Calculated properties

crystal & space group & case & functional & remark & result \\
\hline
nickeline (nickel arsenide) & P6_3/mmc, hexagonal & +2.25% axial strain along [11-20] at fixed cross-section & DFT-LDA & doubtful & mean Fermi velocity ⟨v_F⟩ 5.190 10⁵ m/s \\
Zn2Bi & P6/mmm, hexagonal & - & RPBE+SOC & - & mean Fermi velocity ⟨v_F⟩ 9.101 10⁵ m/s \\
Mo3Ni & Pm-3m, cubic & with the lattice vectors of Fe3Ni & PW91 & - & mean Fermi velocity ⟨v_F⟩ 7.842 10⁵ m/s; maximum spin magnetic moment on a single atom 0.000 Bohr magnetons \\
CoAg3 & Pmm2, orthorhombic & -3% uniaxial strain parallel to [100] & PW91 & doubtful & mean Fermi velocity ⟨v_F⟩ 2.856 10⁵ m/s \\
zirconium nitride & P6_3/mmc, hexagonal & -0.5% uniaxial strain parallel to [0001] & DFT (PBEsol) & doubtful & mean Fermi velocity ⟨v_F⟩ 4.761 10⁵ m/s \\
L12 Fe3Pt & - & - & DFT (PBEsol) & doubtful & mean Fermi velocity ⟨v_F⟩ 3.001 10⁵ m/s \\
bcc aluminum & - & - & rSCAN & doubtful & mean Fermi velocity ⟨v_F⟩ 16.88 10⁵ m/s \\
AuInSn & I4mm, tetragonal & - & PBE+D3(BJ) & doubtful & mean Fermi velocity ⟨v_F⟩ 10.24 10⁵ m/s \\
SnPb3 & P3m1, trigonal & at 1 GPa & DFT-LDA & - & mean Fermi velocity ⟨v_F⟩ 4.444 10⁵ m/s \\
Ni2PtPd & Pmmm & - & DFT (PBE) & doubtful & mean Fermi velocity ⟨v_F⟩ 2.411 10⁵ m/s \\
RhCu2 & P-3m1, trigonal & - & vdW-DF-cx & doubtful & mean Fermi velocity ⟨v_F⟩ 3.745 10⁵ m/s \\
IrAgCu & P3m1, trigonal & with the lattice vectors of CoAgCu & RPBE & doubtful & mean Fermi velocity ⟨v_F⟩ 4.169 10⁵ m/s \\